DFT results

r2SCAN gives SrP2O6 (space group P21/c) an electron density of states mass of 0.51 m_e, an effective density of conduction states at 300 K of 9.2e+18 per cm³, a distance to the next conduction band of 1.13 eV, a hole mass of 13 m_e, a hole density of states mass of 9.8 m_e and an effective density of valence states at 300 K of 7.7e+20 per cm³.
r²SCAN+rVV10 predicts that BaCa2PuCl8 (space group P2/m) has an electron density of states mass of 0.51 m_e, an effective density of conduction states at 300 K of 9.1e+18 per cm³, a distance to the next conduction band of its spin of 0.17 eV, a distance to the conduction bottom of the other spin of 0.25 eV, a hole mass of 22 m_e and a hole density of states mass of 13 m_e.
As measured, Si (phase not stated) has a hole mass of 0.16 m_e (lowest hole mass). r2SCAN predicts that Si (space group Imma) has an electron density of states mass of 1.1 m_e, an effective density of conduction states at 300 K of 2.9e+19 per cm³, a distance to the next conduction band of 0.31 eV, a hole mass of 0.39 m_e, a hole density of states mass of 0.56 m_e and an effective density of valence states at 300 K of 1.1e+19 per cm³.
r²SCAN+rVV10 gives C12H8FeN2 (space group P21/m) an electron density of states mass of 7.6 m_e, an effective density of conduction states at 300 K of 5.2e+20 per cm³, a distance to the next conduction band of 0.00 eV, a hole mass of 35 m_e, a hole density of states mass of 21 m_e and an effective density of valence states at 300 K of 2.4e+21 per cm³.